Computed values

DFT (PBEsol) predicts that Al3PAsSb (space group P3m1) (remark: doubtful) has an orientationally averaged electronic relative permittivity ε_r,∞ of 10.18, an orientation-averaged phonon thermal conductivity at 300 K of 26.85 W m-1 K-1, a κ_ph(300 K) perpendicular to the c axis of 30.58 W m-1 K-1, a c-axis lattice thermal conductivity at 300 K of 19.39 W m-1 K-1, a lattice thermal conductivity (κ_xx + κ_yy + κ_zz)/3 at 300 K with one isotope per element of 27.18 W m-1 K-1 and a mean long-wavelength refractive index of 3.190.
As measured, unstrained LiTaO3 (R3c) has a static permittivity of 46 (single crystal, approximate typical value). r2SCAN meta-GGA gives ferroelectric lithium tantalate (space group R3c) (under biaxial strain of +1.6% in the (10-10) plane, other dimensions fixed) a total (electronic + ionic) dielectric constant of 38.